First-principles data

| formula | space group | method | result | lab value |
|---|---|---|---|---|
| Cs₂F₁₂In₃Tl | R3̄m | DFT (r2SCAN) | number of 5p electrons per cesium atom in filled states 5.9; occupied Cs 5p band center relative to the valence band maximum -5.61 eV; number of 6s electrons per thallium atom in filled states 1.9; occupied Tl 6s band center relative to the valence band maximum -1.51 eV; number of 6p electrons per thallium atom in filled states 0.4; occupied Tl 6p band center relative to the valence band maximum -2.53 eV | - |
| AgZn2GaAl | P21/m | DFT (r2SCAN) | number of 4d electrons per silver atom in filled states 9.8; mean energy of the filled silver 4d states measured from the Fermi level -5.48 eV; number of 3d electrons per zinc atom in filled states 10; mean energy of the filled zinc 3d states measured from the Fermi level -7.90 eV; number of 4s electrons per gallium atom in filled states 1.3; mean energy of the filled gallium 4s states measured from the Fermi level -6.66 eV | - |
| AuIn₅Y₆ | Cmmm | DFT (r2SCAN) | hyperbolic bandwidth 0.00 eV; mean imaginary part of the interband dielectric function from 800 to 2500 nm 29 | - |
| Ca₂CuGa₃Pd₄ | P4̄m2 | DFT (r2SCAN) | formation energy from the elements -0.68 eV per atom | - |
| Cr₃GaNa₄O₈ | R3̄m | r²SCAN+U | ab-plane hole mass 4.7 m_e; m*h,∥c 8.0 m_e | - |
| S₂Se | C2 | r²SCAN+rVV10 | elastic tensor component C11 26.9 GPa; elastic tensor component C12 3.4 GPa; elastic tensor component C13 25.3 GPa; elastic tensor component C22 18.2 GPa; elastic tensor component C23 9.9 GPa; elastic tensor component C33 63.3 GPa | - |
| In₂IrNa₂O₆ | C2/m | hybrid DFT (HSE06) | calculated energy gap 1.22 eV | - |
| Co₂Ga₃Sc₂ | C2/m | DFT (r2SCAN) | mean Bader charge on scandium atoms 1.52 e; mean Bader charge on cobalt atoms -1.01 e; mean Bader charge on gallium atoms -0.34 e | - |
| Hf3Pd2Ga4 | C2/m | DFT (r2SCAN) | calculated SOC-corrected band gap 0.00 eV | - |
| FSY | Pnma | DFT (r2SCAN) | density-of-states mass of conduction electrons 6.6 m_e; effective density of states in the conduction band at 300 K 4.3e+20 per cm³; energy separation to the next conduction band 0.00 eV; mh* 1.0 m_e; m*_DOS,h 2.6 m_e; valence band effective density of states Nv at 300 K 1e+20 per cm³ | - |
| CoGa₂Hf₃Zr₃ | P6̄2m | DFT (r2SCAN) | mean Bader charge on hafnium atoms 0.85 e; mean Bader charge on zirconium atoms 1.00 e; mean Bader charge on cobalt atoms -2.23 e; mean Bader charge on gallium atoms -1.66 e | - |
| CrO₄ScZn | Imma | r²SCAN+U | largest on-site spin moment (sphere-integrated) 2.43 Bohr magnetons; E(best non-AM order) − E(best AM order) -2.6 meV per magnetic atom | - |
| Br₄O₁₂Sr₆Te₄ | C2/m | DFT (r2SCAN) | formation energy from the elements -2.24 eV per atom | - |
| RbMgMnBr5 | C2/c | r²SCAN+U+rVV10 | electron effective mass along c 0.46 m_e; me* (⊥ bc) 0.63 m_e; electron effective mass along b 0.73 m_e | - |
| CoMn₃Ta₄ | Pmmm | DFT (r2SCAN) | ρλ along the worst axis 22.1 ×10⁻¹⁶ Ω m²; transport spin polarisation -6 % | - |
| NiS2 | P21/c | hybrid DFT (HSE06) | calculated minimum vertical gap between the valence and conduction bands 1.76 eV; calculated SOC-corrected band gap 1.39 eV; calculated smallest same-k valence-to-conduction gap with SOC 1.76 eV | NiS2 (vaesite, Pa-3): band gap = 0.27 eV (300 K, approximate value) |
| AgBr₄CoK | I4̄ | r²SCAN+U+rVV10 | electron effective mass m* 26.00 m_e | - |
| La2SnO5 | Pbam | DFT (r2SCAN) | avg. Bader vol. (La) 17.0 Å3; avg. Bader vol. (Sn) 10.7 Å3; avg. Bader vol. (O) 12.9 Å3 | - |
| Al₂AuCuTe₄ | Pmn2₁ | hybrid DFT (HSE06) | calculated minimum vertical gap between the valence and conduction bands 1.45 eV; calculated SOC-corrected band gap 1.30 eV; calculated smallest same-k valence-to-conduction gap with SOC 1.30 eV | - |
| Ge₂In₃Mg₃Ni | P6̄2m | DFT (r2SCAN) | interband part of Im ε(ω) at a photon energy of 3 eV 24; interband part of Im ε(ω) at a photon energy of 5 eV 5.9 | - |
| Al₈Au₄GaSr | P4mm | DFT (r2SCAN) | volume per atom 19.1 Å^3/atom | - |
| Ag₃Al₃Zn₂ | P1̄ | DFT (r2SCAN) | mean Bader charge on silver atoms -0.77 e; mean Bader charge on zinc atoms -0.07 e; mean Bader charge on aluminum atoms 0.82 e | - |
| Ge₁₀Li₈Nd₇ | Cmmm | DFT (r2SCAN) | volume-normalized absorption cross section of a small nanosphere in water (400–700 nm) 13 μm²/μm³; volume-normalized absorption cross section of a small nanosphere in water (700–1350 nm) 5.7 μm²/μm³ | - |
| Ga₃In₃Sn | R3̄ | DFT (r2SCAN) | In 5s PDOS at EF (states/eV/In atom) 0.099; In 5p PDOS at EF (states/eV/In atom) 0.26; Ga 4s PDOS at EF (states/eV/Ga atom) 0.094; Ga 4p PDOS at EF (states/eV/Ga atom) 0.25; Sn 5s PDOS at EF (states/eV/Sn atom) 0.083; Sn 5p PDOS at EF (states/eV/Sn atom) 0.30 | - |